Calculated properties

Calculations on single Sc adatom on a free-standing pristine GaSe monolayer (at its adsorption site) with r2SCAN+rVV10 (remark: this method missed its lab check) yield a distance from the sheet's mid-plane of 3.25 Å.
Calculations on one Se atom on free-standing monolayer 1H-WS2 with two S vacancies, one in each face and as close as they can be (where it lands) with r2SCAN+rVV10 yield a distance from the midplane of the sheet of 1.84 Å, a partial charge on Se (Bader) of -0.50 e, a local magnetic moment of Se (PAW sphere) of 0.00 μB, a distance d(Se–W) from the guest Se to the sheet's closest W of 2.51 Å, a maximum displacement of the membrane atoms of 0.17 Å and a net spin magnetisation of 0.00 μB.
With r2SCAN+rVV10, we obtain for a single Cl atom on free-standing monolayer 1H-MoS2 with two S vacancies, one per face, as close together as possible (at its landing site) a distance from the midplane of the sheet of 1.72 Å, a partial charge on Cl (Bader) of -0.53 e, a local magnetic moment of Cl (PAW sphere) of 0.00 μB, a distance d(Cl–Mo) from the guest Cl to the sheet's closest Mo of 2.43 Å, a maximum displacement of the membrane atoms of 0.22 Å and a net spin magnetisation of 1 μB.
With r2SCAN+rVV10, we obtain for one C atom on free-standing graphene with a trivacancy (at its landing site) (remark: bonds of the sheet break open) a distance from the midplane of the sheet of 0.00 Å, a partial charge on C (Bader) of -0.10 e, a local magnetic moment of C (PAW sphere) of 0.00 μB, a shortest distance from the guest C to the sheet's C of 1.41 Å, a maximum displacement of the membrane atoms of 0.37 Å and a net spin magnetisation of 0.00 μB.
With r2SCAN+rVV10, we obtain for one Cl atom on free-standing graphene with a divacancy whose 4 rim atoms each carry one H (at its landing site) a distance from the midplane of the sheet of 2.35 Å, a partial charge on Cl (Bader) of -0.32 e, a local magnetic moment of Cl (PAW sphere) of 0.06 μB, a distance d(Cl–C) from the guest Cl to the sheet's closest C of 1.91 Å, a maximum displacement of the membrane atoms of 0.36 Å and a net spin magnetisation of 1 μB.
Calculations on single Ca atom on freestanding 1H-MoSe2 monolayer with two adjacent Se column vacancies (four Se atoms missing) (at its adsorption site) with r2SCAN+rVV10 (remark: this method missed its lab check) yield a distance from the sheet's mid-plane of 2.69 Å.